[r²SCAN+rVV10] rock-salt phase of MgO, I4/mmm film, (001) orientation, epitaxially clamped to TiN (remark: not checked against measurements; functionals give different space groups): strain-induced energy change ΔE from the zero-stress state = 3.1 meV per formula unit, mean in-plane stress (positive for tension) = 3.1 GPa, applied biaxial strain (positive for tension) = 0.89 %
[B2GP-PLYP-D3(BJ)//ωB97X-D3(BJ)] gas-phase dissociation GaMe(hfac) → GaMe + hfac, hfac: hexafluoroacetylacetonato (remark: not checked against measurements): BDE at 0 K = 3.52 eV
[PBE0-D3(BJ)//ωB97X-D3(BJ)] gaseous [AlBr3]2, name: aluminium tribromide dimer: first vertical ionization energy = 10.00 eV, ionization energy (adiabatic) = 9.44 eV
[HSE06 on r²SCAN geometries] low-density a-InGaZnO4 model with ρ = 5.24 g·cm⁻³, O atom (bonded to 2 In and 1 Zn; 3.89 Å from the defect) at interstitial H (charge +1; as a hydroxyl; nearest metals Zn at 2.7 Å, Zn at 2.7 Å, Zn at 2.7 Å, Zn at 3.5 Å and In at 3.8 Å) (remark: such values missed their lab check; a learned potential made the glass): ¹⁷O quadrupole coupling C_Q (eQV_zz/h) = 5.25 MHz
[B2GP-PLYP-D3(BJ)//ωB97X-D3(BJ)] dissociative electron ionisation of an isolated PbS molecule into Pb⁺, neutral S and 2 outgoing electrons (remark: not checked against measurements): thermochemical reaction threshold ΔE(0 K) = 10.82 eV
[transition-state theory on rev-vdW-DF2//r²SCAN+rVV10 (no better than guessing on published processes)] bare Ru(0001) versus methylated amorphous SiO2 (a model of SiOCH), with 2.8 Si-CH3 and 1.4 OH per nm², initial uptake of RuO4 after the inhibitor 2,2,6,6-tetramethyl-3,5-heptanedione (enol) (100 Pa; a layer with a one-molecule gap in each cell wherever it stays), precursor at 10 Pa (remark: this method missed its lab check on sticking probabilities; first steps on ideal surfaces, not a film's selectivity; one patch of a glass that a learned potential made; the slab may have a lower form; this approach missed its lab check on selectivity; uptake on Ru(0001) is rough; uptake on SiOCH may be too low): log10 of the uptake rate ratio of Ru(0001) to SiOCH at 150 °C = 13.8, log10 of the uptake rate ratio of Ru(0001) to SiOCH at 250 °C = 11.9, log10 of the uptake rate ratio of Ru(0001) to SiOCH at 350 °C = 10.6
[rev-vdW-DF2//r²SCAN+rVV10] Si(100)-2×1:H, with a single H on every dimer atom, reaction Ru(PhEt)(Et-chd) → Ru(PhEt)* + Et-chd (Ru(PhEt)(Et-chd) = (1-ethyl-1,4-cyclohexadiene)(ethylbenzene)ruthenium), 1.18 nm² periodic slab model (remark: not checked against measurements; other bonds change too): overall energy change of reaction from isolated reactants to isolated products = -0.58 eV
[r²SCAN+rVV10//rev-vdW-DF2] the reaction CHCHCHCHCH* + O* → CHCHCHCHC* + OH* on Ru(10-11) (remark: the same calculation in rev-vdW-DF2 missed its lab check): Ea relative to separately adsorbed reactants = 1.39 eV
[r²SCAN+rVV10] antipolar orthorhombic (Pbca) Hf0.5Zr0.5O2 with Be on 6.25% of the cation sites and compensating vacancies on 3.12% of the O sites, stress-free, one quasi-random Hf15Zr15Be2O62 cell: effective coordination of O atoms = 3.1, average first-shell bond length of O = 2.077 Å
[ωB97M-V/SMD//B3LYP-D4 with no outer waters] aqueous conversion of [MoO3(C2O4)]²⁻ (distorted trigonal bipyramidal, singlet, ligand bound by 2 carboxyl O) to [MoO2(C2O4)(OH)2]²⁻ (octahedral, singlet, ligand bound by 2 carboxyl O), balanced by liquid water; ligand, in any protonation state: oxalate (remark: not checked against measurements): standard Gibbs energy change at 25 °C = 13.5 kJ mol⁻¹
[r²SCAN+rVV10] OH-terminated amorphous Al2O3 (7.2 OH nm⁻²), bis(ethylcyclopentadienyl)ruthenium adsorbed on a full inhibitor layer of acetic acid (bound by AcOH + OH* → C2H3O2* + H2O; 5.4 per nm²), 1.11 nm² periodic slab model (remark: not checked against measurements; crowded by its periodic images; one patch of a glass that a learned potential made; the reference layer relaxed to a lower form; the slab has a lower form): molecular adsorption energy, E(surface + molecule) − E(surface) − E(molecule) = -0.82 eV
[rev-vdW-DF2//r²SCAN+rVV10] otherwise adsorbate-free Ge(001)-2×1 at −1.5% in-plane strain, reaction SiH2* → SiH* + H* (decomposition of an adsorbed fragment; the group's H moves to a surface Ge atom that is bonded to its site) bridging neighbouring atoms of two dimers in one row (Ge and Ge), 2.48 nm² simulation cell (remark: not checked against measurements): reaction energy ΔE = 0.47 eV, ΔEr to the product at the lowest-energy site found = -0.11 eV